Calculated properties

## ordered Cd0.25Zn0.75S [P3m1, No. 156]
PBE results
formation enthalpy: -0.8 eV/atom

## ScGe2GaTe5 [P3m1, No. 156]
MACE-MPA-0 (machine-learned potential) results
remark: doubtful: it includes the strain energy of another functional's geometry
formation enthalpy: -0.4 eV/atom

## MgSnO2 [Imma, No. 74]
rev-vdW-DF2 results
formation enthalpy: -1.9 eV/atom

## PbZnSe2 [P4mm, No. 99]
PBE results
remark: doubtful: it includes the strain energy of another functional's geometry
formation enthalpy: -0.3 eV/atom

## ordered Mg0.5Hg0.5Se0.25Te0.75 [Pmm2, No. 25]
SevenNet-0 (machine-learned potential) results
formation enthalpy: -0.6 eV/atom

## gamma-Cu3Sn [Fm-3m]
PBEsol results
formation enthalpy: 0.0 eV/atom
experiment: Cu3Sn (ε): formation enthalpy -31 kJ/mol (298 K)

## ordered In0.5Sc0.5N [C2/m, No. 12]
PET-OMAD-S (machine-learned potential) results
formation enthalpy: -0.9 eV/atom

## Ni3Pt4Co [P4mm, No. 99]
PBEsol results
formation enthalpy: 0.0 eV/atom

## Li3Nb2Ir3B [R3m]
PET-OMat-S (machine-learned potential) results
formation enthalpy: -0.2 eV/atom

## Pd2Ir2GeSi [P-6m2]
PET-OMat-S (machine-learned potential) results
formation enthalpy: -0.2 eV/atom

## ZnSc3 [Pm-3m, No. 221]
PET-OMat-S (machine-learned potential) results
formation enthalpy: -0.1 eV/atom

## InY3N4 [Pm-3m, No. 221]
PET-OMAD-S (machine-learned potential) results
formation enthalpy: -1.3 eV/atom